Computed values

gas-phase abstraction Ru(Me-amd)2(CO)2 + OH → Ru(CH3NC(CH2)NCH3)(Me-amd)(CO)2 + H2O, Me-amd: N,N'-dimethylacetamidinate by ωB97X-D3(BJ) => Hirshfeld charge on the Ru in the first product 0.42 e, O-H distance (new bond in the second product) 0.96 Å, O-H Mayer bond order (new bond in the second product) 1.00, Hirshfeld charge on the O in the second product -0.33 e